With DFT-r2SCAN, we obtain for O4 Rh1 V1 in Cmcm, no. 63 a conduction-band effective mass of 1.70 m0.
With r2SCAN+rVV10, we obtain for C8H9ClO2 in Pnma a chlorine 3p occupation number per atom of 5.1 and an occupied Cl 3p band center relative to the valence band maximum of -3.68 eV.
Calculations on Mo2 Nb1 W1 in F-43m, no. 216 with DFT-r2SCAN yield a mean atomic volume of 16 Å³ per atom.
Calculations on Sr2Pd3AlSi4 in P-4m2 with DFT-r2SCAN yield a wavelength at the reflectance minimum of 460 nm and a reflectance at the dip of 34 %.